DFT results

polar orthorhombic HfO2 [Pca2_1, orthorhombic], defect pair of titanium incorporated on the hafnium sublattice and magnesium incorporated on the hafnium sublattice, charge -1, spin 1/2, about C1 symmetry, nucleus: Hf with 7 O at 2.02 to 2.25 Å, 2.25 Å from the atom with the most spin / DD-PBE0 on HSE06 geometries (remark: this charge is never the stable one; the electron may be partly the host's own; the isotropic part lacks core polarization) / isotropic component of the ¹⁷⁷Hf hyperfine tensor -15.0 MHz / ¹⁷⁷Hf anisotropic hyperfine parameter b (A∥ = a + 2b) 0.29 MHz
HfO4Zr [Pc, monoclinic], zinc incorporated on the hafnium sublattice, polar orthorhombic phase, Hf and Zr in alternate (001) planes, charge -1, spin 1/2, about C1 symmetry, nucleus: Hf with 7 O at 2.03 to 2.27 Å, 4.69 Å from the atom with the most spin / PBEsol on HSE06 geometries (remark: this charge is never the stable one; the isotropic part lacks core polarization) / isotropic component of the ¹⁷⁷Hf hyperfine tensor 2.41 MHz / ¹⁷⁷Hf anisotropic hyperfine parameter b (A∥ = a + 2b) 1.27 MHz
HfSiO4 [I41/amd], Co on Hf's site, charge +1, spin 3, about C1 symmetry, nucleus: Hf with 8 O at 2.07 to 2.28 Å, 3.87 Å from the atom with the most spin / DFT-HSE06 (remark: hardly checked against measurements for such a metal; a lower, rearranged state exists; the ground state is unsure; the isotropic part lacks core polarization) / isotropic component of the ¹⁷⁷Hf hyperfine tensor -3.09 MHz / ¹⁷⁷Hf anisotropic hyperfine parameter b (A∥ = a + 2b) -0.11 MHz